Calculated properties

Calculations on tetragonal intermetallic MoIr6Ga [P4/mmm] with r2SCAN yield an average volume per atom of 14.3 Å3/atom.
Calculations on Ti2Cu3Al [Cmmm] with EAM (force field) (remark: doubtful: it relaxed to a cell whose proportions differ from the given one's by over 8%; without LO-TO splitting) yield a highest phonon wavenumber at q = 0 (without LO–TO splitting) of 282 cm⁻¹.